Calculated properties

Formula; System; Method; Remark; log10(ν_des / s⁻¹) of the gaseous product at 250 °C; log10 of the desorption rate constant of the gaseous product in s⁻¹ at 250 °C
a-HfO2 (6.7 OH/nm²); "reaction [C4H10O3P]H* + HfI4 → [C4H10O3P]HfI3* + HI at a full inhibitor layer of butylphosphonic acid (bound by BuPO3H2 + OH* → PC4H10O3* + H2O; 3.3 per nm²), 10 Pa gas pressure, 1.19 nm² cell"; transition-state theory on r2SCAN+rVV10; "not checked against measurements; one patch of a glass that a learned potential made; with estimated vibrations"; 14.8; 10.2